First-principles data

crystal	symmetry	case	functional	remark	result
(001)-oriented orthorhombic Ge3 Zr1 surface	Cmcm	9.6 Å slab	DFT (LDA)	-	E_vac − E_F 4.41 eV
tetragonal Au1 Cu1 Ni2	I-4m2	neutral gold-site vacancy (VAu), 32 atoms per supercell	DFT-r2SCAN	-	N(E) within ~0.4 eV of E_F 0.873 states/eV per atom; electron spin polarization in an energy window around E_F -61.98 %; net spin magnetization integrated over the cell 10.01 Bohr magnetons; highest spin magnetic moment among all atomic sites 0.769 Bohr magnetons
(010)-oriented monoclinic Co1 Ni1 Te4 surface	C2/m	5.7 Å slab	SevenNet-l3i5 (machine-learned potential)	-	specific surface energy 0.50 J m-2
(100)-oriented tetragonal Fe1 Ru3 Sc4 surface	I4/mmm	8.9 Å slab	DFT-HSE06	-	N(E) within ~0.2 eV of E_F 0.435 states/eV per atom; highest spin magnetic moment among all atomic sites 3.351 Bohr magnetons
(110)-oriented cubic Ir1 Rh1 Sn1 Zn1 surface	F-43m	8.8 Å slab	HSEsol	-	N(E) within ~0.2 eV of E_F 0.414 states/eV per atom
tetragonal Co3 Fe2 Pt5	P4/mmm	iridium dopant on a platinum site (IrPt) (site 1 of 3), 20% Ir substitution	DFT-PBEsol	-	N(E) within ~0.4 eV of E_F 1.175 states/eV per atom; electron spin polarization in an energy window around E_F -24.76 %; net spin magnetization integrated over the cell 10.57 Bohr magnetons; highest spin magnetic moment among all atomic sites 2.873 Bohr magnetons
Sr2CoReO6	P21/c	(010) surface, 5.5 Å film	DFT-r2SCAN	not the ground state	mean nearest-neighbor separation 1.915 Å; slab thickness between the outermost nuclei 5.723 Å; shortest interatomic distance d_min 1.714 Å
ilmenite-type ZnSiO3	-	chromium dopant on a silicon site (CrSi), 1 of 8 replaced	HSE12s	-	calculated energy separation between the highest filled and lowest empty states 2.987 eV; net spin magnetization integrated over the cell 2 Bohr magnetons; highest spin magnetic moment among all atomic sites 2.058 Bohr magnetons
Cd3SnSe4	I-42m	-	PET-OMat-S (machine-learned potential)	without LO-TO splitting	highest optical phonon frequency at Γ 162 cm-1
(110)-oriented L21 TiFe2Ga surface	-	6.1 Å slab	DFT-r2SCAN	-	mean nearest-neighbor separation 2.488 Å; slab thickness between the outermost nuclei 4.409 Å; shortest interatomic distance d_min 2.475 Å
monoclinic As2 Na1 O7 Sc1	C2	tin dopant on an arsenic site (SnAs), 10% Sn substitution	DFT-HSE06	-	calculated widest band gap in the vicinity of the Fermi level 3.272 eV; calculated energy separation between the highest filled and lowest empty states 2.125 eV; net spin magnetization integrated over the cell 1 Bohr magnetons; highest spin magnetic moment among all atomic sites 0.830 Bohr magnetons
Pb2Sn2SeTe3	C2/m	(010) surface, 8.9 Å film	HISS	-	VBM depth below vacuum 4.88 eV
trigonal Ca3 Ni2 Sb4 Zn2	P-3m1	copper dopant on a zinc site (CuZn), 1 of 6 replaced	PET-MAD-S 1.6 (machine-learned potential)	-	ΔE_sub 0.69 eV
ZnGeTe	P3m1	-	DFT-PBEsol	-	a 3.967 Å; lattice parameter c 4.807 Å; density 6.731 g cm⁻³; mean nearest-neighbor separation 2.717 Å; mean bond length at the Te site for 6-fold coordination 2.867 Å
(100)-oriented perovskite InCrO3 surface	-	10.7 Å slab	PBEsol+DMFT	not the ground state	largest local d moment surviving at long times in the paramagnet 2.905 Bohr magnetons; highest instantaneous on-site magnetic moment of the d electrons 3.045 Bohr magnetons
CaRhAsF	P4/nmm	-	SG4	-	N(E) within ~0.4 eV of E_F 0.488 states/eV per atom
rhombohedral Bi2 Ge1 Mn1 S6	R3	cadmium dopant on a bismuth site (CdBi) (site 1 of 2), 1 of 6 replaced	BEEF-vdW	not the ground state; doubtful: the moment doesn't fit the electron count, so bands are partly filled on this k-mesh	net spin magnetization integrated over the cell 10.25 Bohr magnetons; highest spin magnetic moment among all atomic sites 3.918 Bohr magnetons
D019 Fe3Ga	-	palladium dopant on an iron site (PdFe), 1 of 18 replaced	DFT-PBEsol	-	N(E) within ~0.4 eV of E_F 0.786 states/eV per atom; electron spin polarization in an energy window around E_F -15.99 %; net spin magnetization integrated over the cell 37.37 Bohr magnetons; highest spin magnetic moment among all atomic sites 2.327 Bohr magnetons
SrZn3	R-3m	-	r2SCAN+SOC	-	ΔH_f -0.24 eV/atom
trigonal K3 O14 V5	P31m	sulfur dopant on an oxygen site (S_O) (site 1 of 4), 1 of 28 replaced	r2SCAN0	-	calculated widest band gap in the vicinity of the Fermi level 3.728 eV; calculated energy separation between the highest filled and lowest empty states 3.728 eV
(11-20)-oriented rhombohedral Bi2 Cs2 Hg1 Rb2 surface	R-3m	6.4 Å slab	DFT-PBEsol	-	calculated E_g (direct) 0.530 eV
(110)-oriented tetragonal Co1 Fe4 Zr5 surface	P4/mmm	6.6 Å slab	DFT-HSE06	-	magnetization M 0.71 μB/atom
triclinic O16 Ti1 V7	P1	-	MACE-MPA-0 (machine-learned potential)	-	polycrystalline transverse sound velocity 3.833 km/s; Debye temperature from elastic wave velocities 577.9 K
D0c Pt3Al	-	-	r2SCAN+SOC	-	N(E) within ~0.4 eV of E_F 0.497 states/eV per atom